CCH2CH2CO* → CCHCH2CO* + H* on Ru(0001) was studied in harmonic transition-state theory on rev-vdW-DF2 (remark: this method missed its lab check on barriers), where its log10 of the forward rate constant in s⁻¹ (200 °C) equals 9.2, its log10 of the forward rate constant in s⁻¹ (300 °C) equals 9.9, its log10 of the forward rate constant in s⁻¹ (400 °C) equals 10.3 and its log10 of the backward rate constant in s⁻¹ (300 °C, per site at unit coverages) equals 8.2.
H2 adsorbed on a full inhibitor layer of acetylacetone (enol) (bound by Hacac + OH* → C5H7O2* + H2O; 3.6 per nm²) on amorphous Al2O3 with 7.2 OH per nm² (1.11 nm² cell, gas at 10 Pa) was studied in transition-state theory on optB88-vdW//r2SCAN+rVV10 (remark: r2SCAN+rVV10 missed its lab check on layers' densities and losses; one patch of a glass that a learned potential made; the slab has a lower form), where its log10 of the equilibrium fractional coverage by the intact molecule, ignoring reactions (250 °C) equals -7.6.
The initial uptake of MoCl5 after the inhibitor aniline (100 Pa; a layer with a one-molecule gap in each cell wherever it stays) on bare Mo(110) versus α-cristobalite SiO2(101) with 4.9 NH2 per nm² (precursor partial pressure 10 Pa) was studied in transition-state theory on optB88-vdW//r2SCAN+rVV10 (no better than guessing on published processes) (remark: r2SCAN+rVV10 missed its lab check on sticking probabilities; first steps on ideal surfaces, not a film's selectivity; the slab has a lower form; this approach missed its lab check on selectivity; uptake on Mo(110) may be too high), where its log10 of the uptake rate on Mo(110) over that on aminated cristobalite (250 °C) equals 0.0, its log10 of the uptake rate on Mo(110) over that on aminated cristobalite (400 °C) equals 0.0 and its log10 of the uptake rate on Mo(110) over that on aminated cristobalite (550 °C) equals 0.1.
Within ωB97M-V/SMD//B3LYP-D4 with no outer waters, the aqueous [SbF3(H2O)2] complex (roughly square pyramidal, singlet) is found to have a HOMO energy of -10.508 eV, a LUMO energy (may be a diffuse state) of 0.790 eV, a continuum solvation energy of -130.3 kJ/mol and a dipole moment of 11.86 D.
Substitutional Rh on the Cu site at the maximum of the generalized stacking fault energy (GSFE) curve for 1/6[11-2] slip on the (111) plane in copper [Fm-3m] was studied in PBEsol on r2SCAN geometries (remark: not checked against measurements), where its segregation energy (on the site nearest the fault plane, negative if bound) equals -0.001 eV and its segregation energy (on the lowest site near the fault, negative if bound) equals -0.007 eV.
The etch step (*N)2(*NH)Si(NH2) + SF4(g) → (*N)2(*NH)SiF + SF3(NH2)(g) (SF4 replacing NH2) on β-Si3N4(0001) with 6.0 NH2 and 6.0 NH per nm² (1.50 nm² cell) was studied in rev-vdW-DF2//r2SCAN+rVV10 (remark: not checked against measurements), where its adsorption energy before reaction (negative if bound) equals -0.63 eV, its reaction energy (from the separated reactants to the separated products) equals -1.43 eV, its reaction energy (from the separated reactants to the adsorbed products, before desorption) equals -2.11 eV and its desorption energy of the gaseous product equals 0.68 eV.
N on O's site in amorphous In-Ga oxide (In:Ga = 1:1) (at an O site originally bonded to Ga at 1.89 Å, Ga at 1.92 Å, In at 2.16 Å, Ga at 2.20 Å) was studied in HSE06 (remark: a learned potential made the glass; not checked against measurements, and a related check on crystals missed; the RPA puts such levels lower in energy; one site in one model; includes a lasting rearrangement of the glass), where its transition level below conduction band (+1/-1) equals 0.93 eV.
The reaction Hf* + 4 F* + 3 Sn(acac)2(g) → Hf vacancy + HfF(acac)3(g) + 3 SnF(acac)(g) at a top Hf atom (originally bonded to already come out onto the surface, 6.3 Å from its site, and has 6 F) on m-HfO2(-111) fluorinated to 18.3 F per nm² (surface: rebuilt, cell area: 1.31 nm²) was studied in rev-vdW-DF2//r2SCAN+rVV10 (remark: r2SCAN+rVV10 missed its lab check on which materials etch; the surface has many rebuilt forms, and lower ones may exist; the surface is metastable, as it has a lower form), where its overall reaction energy per atom removed equals 1.47 eV.
the acid–base equilibrium [Ru(NH3)3(H2O)3]²⁺ ⇌ H⁺ + [Ru(NH3)3(OH)(H2O)2]⁺ in aqueous medium was studied in r2SCAN-D4/SMD//B3LYP-D4 with no outer waters and a literature proton hydration energy (remark: the same calculation in ωB97M-V/SMD missed its lab check; the method's mean absolute error on like measurements is 4.0 log units), where its pKa at 25 °C equals 13.8.
the aqueous equilibrium [Fe(H2O)6]³⁺ + C4H4NO2⁻ ⇌ [Fe(C4H5NO2)(OH)(H2O)4]²⁺ + H2O (ligand, in any protonation state: succinimidate) was studied in ωB97M-V/SMD//B3LYP-D4 with no outer waters (remark: this method missed its lab check; the method's mean absolute error on like measurements is 8.1 log units), where its log10 of the binding constant at 25 °C equals 19.1 and its standard Gibbs energy of reaction at 25 °C equals -109.1 kJ/mol.
Within r2SCAN+rVV10, fluorinated bixbyite In2O3(111), with 3.4 bridging F per nm², after adsorbing 4.5 HF per nm² (1.78 nm² cell) (remark: a rebuilt layer, which a real surface needn't reach; from a provisional projection) is found to have a mean ICOHP of the intact back bonds to F, O before the modification (surface In bonded to 1 F of the added atoms) of -3.24 eV and a mean ICOHP of the intact back bonds to F, O after the modification (surface In bonded to 1 F of the added atoms) of -3.43 eV.
Within r2SCAN, the (111) ISF in gallium monoarsenide [F-43m] (3% tensile strain normal to the plane, including the work done against the constant normal stress) (remark: not checked against measurements) is found to have a fault energy of 40.2 mJ/m².
Within r2SCAN, Al [Fm-3m] (in compression along [110], other stresses relaxed) (remark: past the first instability in r2SCAN) is found to have a true compressive stress (at 25% compressive strain) of 125.5 GPa.
gaseous NHBr⁺ (triplet, cation of: bromohydridonitrogen) was studied in PBE0-D3(BJ)//ωB97X-D3(BJ) (remark: the singlet is spin-contaminated, so the true gap may differ much; a ground state's spin is unsure), where its electronic energy of the singlet relative to the triplet equals 0.12 eV.
Within r2SCAN, the bound N–vacancy pair, with the vacancy on the Al site, in rhodium aluminide [Pm-3m] (4 Al and 1 Rh neighbouring N, after migration of one Rh from its own sublattice to that of Al, energy to create the vacancy included, N supplied by N2 gas, Al removed to a pure Al reservoir) (remark: not checked against measurements) is found to have a solution energy (without zero-point energy) of 4.87 eV and a solution energy (with zero-point energy) of 4.89 eV.
The reaction SiH4(g) → SiH3* + H* (dissociative adsorption; SiH3 goes to the Al adatom and H to the Al rest atom) at an adatom and the nearest rest atom (bare Al and bare Al) on otherwise bare AlN(0001) with a 2x2 array of Al adatoms (A_cell = 1.00 nm²) was studied in r2SCAN+rVV10 (remark: its k-points omit Γ, so the gap may be too wide), where its highest occupied level of the slab (before the step, relative to vacuum) equals -4.51 eV and its lowest unoccupied level of the slab (before the step, relative to vacuum) equals -3.00 eV.
Within ωB97M-V//ωB97X-D3(BJ), the gas-phase dissociation HMe-amd⁺ → Me-amd⁺ (rearranged) + H (parent molecule: N,N'-dimethylacetamidine) (remark: not checked against measurements) is found to have a dissociation energy at 0 K of 4.37 eV.
Within HSE06 ΔSCF on r2SCAN geometries, the O atom (of those within 4 Å) whose 1s level changes most at interstitial H (charge -1) in amorphous Ga-Zn oxide (Ga:Zn = 1:5) (remark: not checked against measurements; a learned potential made the glass; without the cell's charged background, about 0.2 eV higher per unit of positive charge; some sites include a lasting rearrangement of the glass; most sites probably have a lower form) is found to have a core-level O 1s binding-energy shift (relative to its element's mean in the defect-free film, mean over 8 sites) of -0.33 eV, a core-level O 1s binding-energy shift (relative to its element's mean in the defect-free film, lowest of 8 sites) of -1.02 eV and a core-level O 1s binding-energy shift (relative to its element's mean in the defect-free film, highest of 8 sites) of 0.79 eV.
A Ga atom (neighbours O at 1.83, 1.84 and 1.88 Å; H at 1.65 Å; nearest metal In at 3.02 Å; 1.65 Å from the defect) at an O vacancy holding one H (charge +1; as H on metal; the missing O was bonded to 2 In, 1 Ga and 1 Zn; nearest metals Ga at 1.8 Å, In at 2.2 Å, In at 2.6 Å, Zn at 3.6 Å and Zn at 3.7 Å) in low-density a-InGaZnO4 model with ρ = 5.53 g·cm⁻³ was studied in r2SCAN (remark: not checked against measurements; a learned potential made the glass; includes a lasting rearrangement of the glass; without the cell's charged background, about 0.2 eV higher per unit of positive charge; with the core hole its sign may differ), where its initial-state Ga 1s binding-energy shift (relative to its element's mean in the defect-free film) equals 0.09 eV and its initial-state Ga 1s binding-energy shift (relative to the same atom without the defect) equals 0.14 eV.
Within r2SCAN, the 12 Zn atoms in amorphous indium gallium zinc oxide with an atomic ratio of In:Ga:Zn = 3:2:1 (no defects, quench #2) (remark: not checked against measurements; a learned potential made the glass) is found to have a standard deviation over atoms of the initial-state Zn 1s shift of 0.39 eV, a lowest initial-state Zn 1s binding-energy shift (relative to their mean) of -0.73 eV and a highest initial-state Zn 1s binding-energy shift (relative to their mean) of 0.52 eV.
Within optB88-vdW//rev-vdW-DF2, CH3OH* dissociation to CH2OH* + H* on the Al3Sc(111) surface exposing both Al and Sc (remark: the same calculation in rev-vdW-DF2 missed its lab check) is found to have an activation barrier from the adsorbed reactant of 1.53 eV and an energy of the transition state relative to the gas-phase reactant of 0.60 eV.
Si incorporated on the Zr sublattice complexed with a F interstitial (Si_{Zr}–F_{i}) in monoclinic zirconium(IV) oxide [P2_1/c] (lowest-energy structure taken separately for each charge) was studied in HSE06 (remark: not checked against measurements), where its lowest principal value of the elastic dipole (positive if it expands the crystal) (charge -1, Fermi level at the valence band top) equals 14.2 eV, its middle principal value of the elastic dipole (positive if it expands the crystal) (charge -1, Fermi level at the valence band top) equals 18.5 eV and its highest principal value of the elastic dipole (positive if it expands the crystal) (charge -1, Fermi level at the valence band top) equals 20.0 eV.
Within scalar-relativistic LDA, an isolated pair of neutral F and W atoms (lowest electronic state found, relative to the separate atoms) (remark: not checked against measurements) is found to have an interaction energy (0.2 Å apart) of 10372.9 eV, an interaction energy (0.25 Å apart) of 6360.2 eV, an interaction energy (0.3 Å apart) of 4105.3 eV, an interaction energy (0.35 Å apart) of 2723.4 eV, an interaction energy (0.4 Å apart) of 1871.3 eV and an interaction energy (0.45 Å apart) of 1327.0 eV.
Within r2SCAN + transition-state theory, oxygen vacancy (V_O) in amorphous indium gallium zinc oxide with In:Ga:Zn = 3:1:2 (N = 168 atoms, sample 1) (remark: a learned potential made the glass; not checked against measurements; corrected for the glass's own relaxation) is found to have a log10 of the defect's diffusivity in cm²/s (charge +2, at 100 °C) of -20.7, a log10 of the defect's diffusivity in cm²/s (charge +2, at 200 °C) of -16.4, a log10 of the defect's diffusivity in cm²/s (charge +2, at 300 °C) of -13.7 and a log10 of the defect's diffusivity in cm²/s (charge +2, at 400 °C) of -11.7.
Mo [Im-3m] (under a constant hydrostatic tension of 2 GPa, in tension along [111], other stresses relaxed, stress and strain counted from the hydrostatic state) was studied in r2SCAN (remark: past the first instability in r2SCAN), where its volume change (at 22.5% tensile strain) equals 8.5 %, its volume change (at 25% tensile strain) equals 9.3 % and its volume change (at 27.5% tensile strain) equals 9.8 %.
Within PBEsol, ruthenium monosilicide [Pm-3m] (stretched along [110], otherwise unconstrained) (remark: the same calculation in r2SCAN missed its lab check; in r2SCAN an instability sets in before the peak) is found to have an ideal tensile strength (first peak of the true stress) of 34.6 GPa.
Within CCSD(T)//ωB97X-D3(BJ), the gas-phase ion-pair formation e⁻ + LaCl2(NMe2) → LaCl(NMe2)⁺ + Cl⁻ + e⁻ (remark: not checked against measurements) is found to have a thermochemical threshold energy at 0 K of 6.93 eV.
the gas-phase dissociative electron attachment e⁻ + (SiH2O)3 → H5O3Si3 (SMILES O1[SiH]O[SiH2]O[SiH2]1) + H⁻ (parent molecule: cyclotrisiloxane) was studied in B2GP-PLYP-D3(BJ)//ωB97X-D3(BJ) (remark: not checked against measurements), where its thermochemical threshold energy at 0 K equals 3.43 eV.
Within RPBE//rev-vdW-DF2, the reaction cyclo[CCCHCHCH]* → CCHCHCHC* on Si/Ti-terminated C54-TiSi2(131) (axes a < b < c) (remark: not checked against measurements) is found to have a reaction energy (each species adsorbed separately) of 0.53 eV.
Within PBEsol at r2SCAN's lattice, a substitutional B atom complexed with a substitutional Sn atom (BSi–SnSi) in c-elemental silicon (q = -1, C3v) is found to have a mean distance from B to 3 Si neighbours (for the defect's B, 64-site cell, one k-point) of 2.051 Å.
Within PBEsol ΔSCF on r2SCAN+rVV10 geometries, a surface Ir atom (bonded to 9 Ir, and to F of the adsorbate; 1.2 Å below the adsorbate-free surface's top heavy atom; one of 2 alike) beside reacted XeF2 (split into Xe (on Ir) and 2 × F (on Ir)) on Ir(111) with one fcc-bound O atom per four top-layer Ir atoms (2×2 periodicity) (θ = 0.98 nm⁻²) (remark: its lab check passed, but had no case like this; other products may be lower) is found to have a core-level Ir 4f7/2 binding energy (from the Fermi level, calibrated to one measured line) of 60.84 eV and a core-level Ir 4f7/2 binding-energy shift (relative to the substrate's own line) of 0.03 eV.
the gas-phase reaction Hf(MeCp)Br3 → Hf(MeCp)Br2 + Br was studied in CCSD(T)//PBE0-D3(BJ) (remark: not checked against measurements), where its bond dissociation enthalpy at 298 K equals 422.8 kJ/mol.